(100) 180° domain wall decorated with a barium vacancy in tetragonal BaTiO3, with a and b clamped to SrTiO3, charge -2, defect at (0, 0, 0) of the non-polar parent's cell, one defect per 65 Å² of wall, wall moving held flat by r2SCAN+rVV10 (remark: not checked against measurements; uncorrected for its images' field, which can attract the wall) → Eb (wall step through the defect, easier direction) 0.369 eV, energy barrier for the DW to step through the point defect, hard direction of motion 0.384 eV, highest overall energy barrier for domain-wall motion past the defect in the easier direction 0.383 eV, Ea for domain-wall motion past the defect (overall, hard direction) 0.384 eV
N in place of O at the 180° domain wall on (100) in polar orthorhombic (Pca21) Hf0.5Zr0.5O2, with the tetragonal pattern reversed and the polar layers in register, cations ordered in planes that alternate along c, charge -1, defect at (0.25, 0.25, 0.25) of the non-polar parent's cell, 4-fold O site, one defect per 51 Å² of wall, wall moving with oxygen crossing the cation plane by r2SCAN+rVV10 (remark: not checked against measurements; a lower state, in which the wall leaves or distant rows reverse, isn't counted; uncorrected for its images' field, which can attract the wall) → Eb (wall step through the defect, easier direction) 0.031 eV, energy barrier for the DW to step through the point defect, hard direction of motion 0.168 eV
Si_Hf–V_O pair at the 180° (010) DW in polar o-phase Hf0.5Zr0.5O2 (Pca2_1), with the tetragonal pattern reversed and the polar layers in register, which is locally Pbca, cations ordered in planes that alternate along c, charge 0, defect at (0, 0, 0) and (0.25, -0.25, -0.25) of the non-polar parent's cell, 3-fold O site, one defect per 53 Å² of wall, wall moving with oxygen crossing the cation plane by r2SCAN+rVV10 (remark: not checked against measurements; the defect partly reverses its neighbours; a lower path may be missing; an upper bound) → Eb (wall step through the defect, easier direction) 0.339 eV, energy barrier for the DW to step through the point defect, hard direction of motion 0.817 eV, highest overall energy barrier for domain-wall motion past the defect in the easier direction 1.612 eV, Ea for domain-wall motion past the defect (overall, hard direction) 1.683 eV
B in place of Al at the 180° domain wall on (10-10) in wurtzite AlN, the zigzag inversion boundary IDB*, charge 0, one defect per 93 Å² of wall, wall moving held flat by PBEsol on r2SCAN+rVV10 geometries (remark: not checked against measurements) → Eb (wall step through the defect, easier direction) 2.656 eV, energy barrier for the DW to step through the point defect, hard direction of motion 2.698 eV, highest overall energy barrier for domain-wall motion past the defect in the easier direction 3.008 eV, Ea for domain-wall motion past the defect (overall, hard direction) 3.008 eV, clean-wall barrier for an equal wall area 2.868 eV
Zr impurity replacing Hf at the 180° DW on (010) in the polar o-phase (Pca2_1) of Hf0.5Zr0.5O2, with the tetragonal pattern reversed and the polar layers in register, which is locally Pbca, cations ordered in planes that alternate along c, charge 0, defect at (0, 0, 0) of the non-polar parent's cell, one defect per 53 Å² of wall, wall moving with oxygen crossing the cation plane by HSE06 on r2SCAN+rVV10 geometries (remark: not checked against measurements) → Eb (wall step through the defect, easier direction) 0.848 eV, energy barrier for the DW to step through the point defect, hard direction of motion 0.853 eV, highest overall energy barrier for domain-wall motion past the defect in the easier direction 0.854 eV, Ea for domain-wall motion past the defect (overall, hard direction) 0.855 eV, clean-wall barrier for an equal wall area 0.849 eV
Sm impurity replacing Hf at the 180° DW on (010) in the polar o-phase (Pca2_1) of Hf0.5Zr0.5O2, with the tetragonal pattern reversed and the polar layers in register, which is locally Pbca, cations ordered in planes that alternate along c, charge -1, defect at (0, 0, 0) of the non-polar parent's cell, one defect per 53 Å² of wall, wall moving with oxygen crossing the cation plane by LDA on r2SCAN+rVV10 geometries (remark: not checked against measurements; uncorrected for its images' field, which can attract the wall) → Eb (wall step through the defect, easier direction) 0.773 eV, energy barrier for the DW to step through the point defect, hard direction of motion 0.840 eV, highest overall energy barrier for domain-wall motion past the defect in the easier direction 0.855 eV, Ea for domain-wall motion past the defect (overall, hard direction) 0.905 eV
La impurity replacing Hf at the 180° DW on (100) in the polar o-phase (Pca2_1) of HfO2, with the tetragonal pattern kept and the polar layers in register, charge -1, defect at (0.5, 0, 0.5) of the non-polar parent's cell, one defect per 51 Å² of wall, wall moving with oxygen staying in its cation tetrahedron by r2SCAN+rVV10 (remark: not checked against measurements; the fixed cell favours places midway through a step; depends on the cell's width; uncorrected for its images' field, which can attract the wall) → Eb (wall step through the defect, easier direction) 0.017 eV, energy barrier for the DW to step through the point defect, hard direction of motion 0.019 eV, highest overall energy barrier for domain-wall motion past the defect in the easier direction 0.405 eV, Ea for domain-wall motion past the defect (overall, hard direction) 0.408 eV
Al_Zr–V_O pair at the 180° (010) DW in polar o-phase ZrO2 (Pca2_1), with the tetragonal pattern kept and the polar layers in register, charge +1, defect at (0, 0, 0) and (-0.25, -0.25, 0.25) of the non-polar parent's cell, 3-fold O site, one defect per 54 Å² of wall, wall moving with oxygen staying in its cation tetrahedron by r2SCAN on r2SCAN+rVV10 geometries (remark: not checked against measurements; the wall slides freely from some places; no true barrier, as the top lies below an end in this method; uncorrected for its images' field, which can attract the wall) → Eb (wall step through the defect, easier direction) -0.004 eV, energy barrier for the DW to step through the point defect, hard direction of motion 0.395 eV
Li substituting for Al at the 180° domain wall on (11-20) in wurtzite AlN, the armchair inversion boundary, charge -2, one defect per 107 Å² of wall, wall moving held flat by HSE06 on r2SCAN+rVV10 geometries (remark: not checked against measurements; uncorrected for its images' field, which can attract the wall) → Eb (wall step through the defect, easier direction) 1.671 eV, energy barrier for the DW to step through the point defect, hard direction of motion 1.671 eV, highest overall energy barrier for domain-wall motion past the defect in the easier direction 2.139 eV, Ea for domain-wall motion past the defect (overall, hard direction) 2.140 eV
Ti substituting for Al at the 180° domain wall on (11-20) in wurtzite AlN, the armchair inversion boundary, charge +1, one defect per 107 Å² of wall, wall moving held flat by r2SCAN on r2SCAN+rVV10 geometries (remark: not checked against measurements; uncorrected for its images' field, which can attract the wall) → Eb (wall step through the defect, easier direction) 1.809 eV, energy barrier for the DW to step through the point defect, hard direction of motion 1.809 eV, highest overall energy barrier for domain-wall motion past the defect in the easier direction 2.128 eV, Ea for domain-wall motion past the defect (overall, hard direction) 2.129 eV
Al vacancy complexed with substitutional O on the N site at the 180° (11-20) domain wall in wurtzite AlN, the armchair inversion boundary, charge -2, defect at (0.333, 0.667, 0) and (0.333, 0.667, -0.5) of the non-polar parent's cell, one defect per 107 Å² of wall, wall moving held flat by LDA on r2SCAN+rVV10 geometries (remark: not checked against measurements; the defect partly reverses its neighbours; uncorrected for its images' field, which can attract the wall) → Eb (wall step through the defect, easier direction) 0.834 eV, energy barrier for the DW to step through the point defect, hard direction of motion 1.182 eV, highest overall energy barrier for domain-wall motion past the defect in the easier direction 2.229 eV, Ea for domain-wall motion past the defect (overall, hard direction) 3.096 eV
Sr in place of Hf at the 180° domain wall on (100) in polar orthorhombic (Pca21) HfO2, with the tetragonal pattern kept and the polar layers in register, charge -2, defect at (0, 0, 0) of the non-polar parent's cell, one defect per 51 Å² of wall, wall moving with oxygen staying in its cation tetrahedron by PBEsol on r2SCAN+rVV10 geometries (remark: not checked against measurements; the fixed cell favours places midway through a step; depends on the cell's width; uncorrected for its images' field, which can attract the wall) → Eb (wall step through the defect, easier direction) 0.005 eV, energy barrier for the DW to step through the point defect, hard direction of motion 0.006 eV, highest overall energy barrier for domain-wall motion past the defect in the easier direction 0.482 eV, Ea for domain-wall motion past the defect (overall, hard direction) 0.491 eV